{"formula": "Sc2AsS", "sg": "R-3m", "case": "(10-10) surface, 10.8 Å film", "xc": "HSE06", "average DOS within approximately ±0.2 eV of the Fermi level [states/eV per atom]": 0.330}
{"formula": "O3SiZn ilmenite", "case": "iron at the zinc position (Fe(Zn)), 1 of 8 replaced", "xc": "B1WC", "theoretical energy gap between occupied and unoccupied states [eV]": 3.059, "total magnetic moment per cell [μB]": 4, "largest on-site spin moment [μB]": 3.632}
{"formula": "MgHfO3", "sg": "R-3", "case": "neutral Hf interstitial, 40-atom cell", "xc": "r2SCAN+D3(BJ)", "total magnetic moment per cell [μB]": 2}
{"formula": "AgAuS4SnSr", "sg": "C2", "xc": "r²SCAN", "transverse sound velocity v_t of the polycrystalline aggregate [km/s]": 1.361, "Debye characteristic temperature from elastic data [K]": 156.1}